Simulation summary

Calculations on orthorhombic intermetallic Sc2ZrFe (Cmcm, no. 63) with DFT-r2SCAN yield a calculated band gap Eg of 0.00 eV.

With DFT-HSE06, we obtain for LaLuS3 (Cmcm) a calculated band gap Eg of 1.54 eV.

Calculations on monoclinic potassium lanthanum protactinium selenide (K2La2PaSe6) (C2/m, no. 12) with DFT-HSE06 yield a calculated band gap Eg of 2.17 eV.

With DFT-HSE06, we obtain for ZrFeCoAl (F-43m) a calculated band gap Eg of 0.00 eV.

Calculations on C4H6O4Zn (P21/c) with r²SCAN+rVV10 yield a calculated band gap Eg of 5.47 eV.

Calculations on monoclinic cesium lanthanum plutonium sulfide (Cs3LaPu2S6) (C2/m, no. 12) with DFT-HSE06 yield a calculated band gap Eg of 2.00 eV.

Calculations on orthorhombic AmCu3SrRaO7 (Pmm2, no. 25) with DFT-HSE06 yield a calculated band gap Eg of 0.00 eV.

With DFT-HSE06, we obtain for cubic sodium mercury fluoride (NaHg3F8) (Pm-3m, no. 221) a calculated band gap Eg of 0.00 eV.